Simulation summary

| Compound | System | Functional | Remark | Result |
|---|---|---|---|---|
| hydroxyl-covered (0001) face of alpha-Al2O3 with 15.3 bridged OH groups/nm² | band of the O-H stretch of hydrogen-bonded OH bonded to two Al and Mo (the higher in wavenumber of 2 such; one mode per cell) at the reacting site after the step O-H* + MoOCl4 → O-MoOCl3* + HCl, 1.4 nm² per periodic cell | r2SCAN+rVV10 | such values missed their lab check in r2SCAN+rVV10; the product may have lower forms | wave number (harmonic) 3557 cm⁻¹; harmonic frequency with H replaced by D 2590 cm⁻¹ |
| EtCpH adsorbed on the Rh(211) surface | EtCpH: 1-ethylcyclopentadiene | optB88-vdW//rev-vdW-DF2 | the same calculation in rev-vdW-DF2 missed its lab check on binding energies | adsorption Gibbs free energy ΔG_ads(T, p) at T = 200 °C and p = 10 Pa, harmonic approximation -1.51 eV; adsorption Gibbs free energy ΔG_ads(T, p) at T = 300 °C and p = 10 Pa, harmonic approximation -1.22 eV; adsorption Gibbs free energy ΔG_ads(T, p) at T = 400 °C and p = 10 Pa, harmonic approximation -0.93 eV |
| isolated slab with 8 metal-atom layers built from bulk ferroelectric Pca21 Hf0.5Zr0.5O2 in the (100) orientation | c-axis polarization, alternating hafnium and zirconium planes, H2O uptake of 2 per 26 Å² per side | r2SCAN+rVV10 | the same calculation in HSE06 missed its lab check; sensitive to the arrangement of H; the k-mesh can miss a band edge | ionization energy from the bulk VBM at the positive polar surface 6.03 eV; ionisation energy I from bulk E_v at the surface with negative bound charge 6.47 eV |
| isolated Zn atom on a suspended pristine 1H-MoTe2 monolayer | at the energy maximum along the penetration reaction coordinate | r2SCAN+rVV10 | - | absolute out-of-plane displacement from the sheet mid-plane 2.47 Å; electrons lost by Zn according to Bader charge analysis 0.35 e; μ_Zn (Hirshfeld) 0.09 Bohr magnetons; total spin magnetic moment 0 Bohr magnetons; d_min(Zn–Te) 2.42 Å; d_min(Zn–Mo) 2.66 Å |
| gas-phase reaction WO2(OH)2 → WO2(OH) + OH | - | a collision-limit estimate on r2SCAN-D4//PBE0-D3(BJ) | not checked against measurements | log10 of an upper bound on the high-pressure rate constant in s⁻¹ at 200 °C -35.7; log10 of an upper bound on the high-pressure rate constant in s⁻¹ at 300 °C -26.2; log10 of an upper bound on the high-pressure rate constant in s⁻¹ at 400 °C -19.6 |
| Y-doped antipolar o-HfO2 (Pbca), Y on 6.25% of cation sites, 1.56% compensating and 1.56% uncompensated V_O as fractions of O sites | 0 GPa, Hf30Y2O62 quasirandom supercell, single configuration | r2SCAN+rVV10 | not checked against measurements | energy relative to the polar orthorhombic Pca2_1 phase -9.7 meV per formula unit |
| polar orthorhombic (Pca21) Hf0.5Zr0.5O2 with Lu on 12.5% of the cation sites and compensating vacancies on 3.12% of the O sites | stress-free, one quasi-random Hf14Zr14Lu4O62 cell, single domain, axis 1 the long one and 3 along the polarization as counted from fluorite | LDA | not checked against measurements | piezoelectric coefficient e31 0.66 C m⁻²; piezoelectric coefficient e32 -1.01 C m⁻²; piezoelectric coefficient e15 0.31 C m⁻²; piezoelectric coefficient e24 0.94 C m⁻² |
| gaseous IrO2Br⁺ | doublet, cation of: bromodioxoiridium | ωB97X-D3(BJ) | - | ω_harm (mode 1 of 6, numbered by increasing wavenumber) 148 cm⁻¹; ω_harm (mode 2 of 6, numbered by increasing wavenumber) 185 cm⁻¹; ω_harm (mode 3 of 6, numbered by increasing wavenumber) 273 cm⁻¹; ω_harm (mode 4 of 6, numbered by increasing wavenumber) 340 cm⁻¹; ω_harm (mode 5 of 6, numbered by increasing wavenumber) 1019 cm⁻¹; ω_harm (mode 6 of 6, numbered by increasing wavenumber) 1124 cm⁻¹ |
| (101)-oriented α-cristobalite SiO2 with a single-silanol surface concentration of 4.9 × 10¹⁴ cm⁻² | C atom (in a molecule with no bond to the surface; bonded to 4 C) of intact adsorbed tBuCOOH, coverage = 0.61/nm2 | r2SCAN on r2SCAN+rVV10 geometries | - | net Bader charge of the carbon atom in the ground state 0.09 e; q_Bader(C) with the core hole (hole charge included) -1.00 e; ΔN_Bader of the adsorbate (core-hole state minus ground state, overestimates charge transfer) 0.06 |
| melt-quenched amorphous InGaZnO4 (quench rate 270 K/ps) | Zn atom (bonded to 6 O; to 4 O without the defect; 3.49 Å from the defect) at an O vacancy (charge 0; the missing O was bonded to 1 In, 1 Ga and 2 Zn; nearest metals In at 1.6 Å, Zn at 1.8 Å, Ga at 2.3 Å, Zn at 2.8 Å and Ga at 3.4 Å) | LAK on r2SCAN geometries | such values missed their lab check; a learned potential made the glass | C_Q (e²qQ/h) of ⁶⁷Zn -22.7 MHz |
| CH3C(CH2)(CH3)N ligand transfer from adsorbed Mo(CH3C(CH2)(CH3)N)((CH3)3CN) to the Mo(110) surface leaving adsorbed Mo((CH3)3CN) | - | harmonic transition-state theory on RPBE//rev-vdW-DF2 | a ligand is bound by another atom than usual; the saddle has no imaginary mode on a rigid slab; the barrier may be too low, as DFT didn't follow the whole path | log10 k_fwd (s⁻¹) at 200 °C 5.0; log10 k_fwd (s⁻¹) at 300 °C 6.4; log10 k_fwd (s⁻¹) at 400 °C 7.5 |
| gas-phase dissociation Ru(OMe)3 → Ru(OMe)2 + OCH3 | - | B2GP-PLYP-D3(BJ)//ωB97X-D3(BJ) | not checked against measurements | bond dissociation energy at 0 K 2.91 eV |
| pair of neutral Ga and Hf atoms in vacuum | for the lowest-energy unrestricted determinant found | scalar-relativistic Hartree-Fock | unlike r2SCAN's | number of unpaired electrons (n_α − n_β) at r = 2 Å 5; number of unpaired electrons (n_α − n_β) at r = 2.2 Å 5 |
| amorphous WO3 with 4.1 × 10¹⁴ OH/cm² (model of W native oxide) | reaction O-H* + Mo(NtBu)2(NMe2)2 → O-Mo(NtBu)2(NMe2)* + HNMe2 (Mo(NtBu)2(NMe2)2 = bis(tert-butylimido)bis(dimethylamido)molybdenum), 10 Pa gas pressure, 1.46 nm² cell | transition-state theory on r2SCAN+rVV10 | not checked against measurements; a structure isn't fully relaxed; an upper limit; one patch of a glass that a learned potential made; other bonds change too; the product isn't quite the equation's | Arrhenius activation energy of the gaseous product's desorption step, 250 °C 1.33 eV; log10 of the pre-exponential factor for product desorption in s⁻¹ at 250 °C 19.9; log10 of the desorption rate constant of the gaseous product in s⁻¹ at 250 °C 7.1 |
| gas-phase reaction SnMe3(NCO) → SnMe3 + NCO | - | ωB97M(2)//PBE0-D3(BJ) | not checked against measurements | bond dissociation enthalpy (BDE) at 298 K 414.6 kJ mol⁻¹ |
| bare Ir(111) | C atom (bonded to 3 F and C) of intact adsorbed CF3COOH, coverage 0.98 per nm² | r2SCAN+rVV10 | - | smallest bonded C–F distance 1.34 Å; length of the longest carbon–fluorine bond 1.35 Å; bond length d(C-C) 1.54 Å; z − z(top heavy atom of the adsorbate-free surface) 3.2 Å |